DFT results

When the cleavage of the Si–Si bond in the Si cluster model Si(SiH3)2(OH)-SiH3 by HF in water (associative pathway, 4 additional explicit waters, etchant concentration 1 mol/L) is calculated with LC-ωPBE-D3(BJ)/SMD//B3LYP-D4 (remark: this method missed its lab check), the Gibbs energy ΔG of the post-reactive complex relative to the reactants at infinite separation (25 °C) is -68.0 kJ mol⁻¹. When the aqueous cleavage of the Si-N bond of Si(OPO(OH)2)(OH)2-NHSiH3 (a cluster model of nitride in phosphoric acid) by F⁻ (associative pathway, 3 additional explicit waters, etchant concentration 1 mol/L) is calculated with PBE0-D3(BJ)/SMD//B3LYP-D4 (remark: this method missed its lab check), the Gibbs energy ΔG of the post-reactive complex relative to the reactants at infinite separation (25 °C) is -76.5 kJ mol⁻¹. When the aqueous cleavage of the Sc-O bond of Sc(OH)2(H2O)-OSc(OH)2(H2O) (a cluster model of Sc2O3) by HF (3 further explicit waters, etchant at 1 mol/L, a path on which the metal first binds the new group) is calculated with r²SCAN-D4/SMD//B3LYP-D4 (remark: this method missed its lab check; includes the metal's uptake of water; the metal may hold too few waters; forms with a further bridge, which can be much lower, were left out), the Gibbs energy ΔG of the post-reactive complex relative to the reactants at infinite separation (25 °C) is -94.8 kJ mol⁻¹. We ran PBE0-D3(BJ)/SMD//B3LYP-D4 on Ge–O bond cleavage in GeCl3-OGeH3 (a cluster model of GeO2) by H2O2 in aqueous solution with the reagent's O–O bond left intact (associative pathway, 3 additional explicit waters, etchant concentration 1 mol/L) (remark: this method missed its lab check) and found that its Gibbs energy ΔG of the post-reactive complex relative to the reactants at infinite separation (25 °C) is 37.4 kJ mol⁻¹. We ran ωB97M-V/SMD//B3LYP-D4 on Si-O bond breaking by acid hydrolysis (H3O⁺, aqueous) in the Si(OSiH3)(OH)2-OSiH3 cluster model of SiO2 (associative pathway, 3 additional explicit waters, etchant concentration 1 mol/L) (remark: this method missed its lab check; probably too high, as the hydronium must stay beside the bond) and found that its Gibbs energy ΔG of the post-reactive complex relative to the reactants at infinite separation (25 °C) is 53.7 kJ mol⁻¹. When the acid-hydrolytic rupture of the Si–N linkage of Si(NH2)2F-NHSiH3 (a molecular model of silicon nitride) by H3O⁺ in aqueous media (associative pathway, 6 additional explicit waters, etchant concentration 1 mol/L) is calculated with r²SCAN-D4/SMD//B3LYP-D4 (remark: this method missed its lab check), the Gibbs energy ΔG of the post-reactive complex relative to the reactants at infinite separation (25 °C) is -106.0 kJ mol⁻¹. We ran LC-ωPBE-D3(BJ)/SMD//B3LYP-D4 on Si–O bond cleavage in Si(OH)2F-OSi(OH)3 (a cluster model of SiO2) by H3PO4 together with H3O⁺ in aqueous solution (with 3 extra water molecules treated explicitly, 1 mol L⁻¹ preassembled etchant, via an associative pathway) (remark: this method missed its lab check) and found that its Gibbs energy ΔG of the post-reactive complex relative to the reactants at infinite separation (25 °C) is 26.1 kJ mol⁻¹. We ran r²SCAN-D4/SMD//B3LYP-D4 on Si-Si bond cleavage in SiH2(OH)-Si(SiH3)3 (a cluster model of silicon) by F⁻ in aqueous solution (associative pathway, 3 additional explicit waters, etchant concentration 1 mol/L) (remark: this method missed its lab check) and found that its Gibbs energy ΔG of the post-reactive complex relative to the reactants at infinite separation (25 °C) is -50.3 kJ mol⁻¹.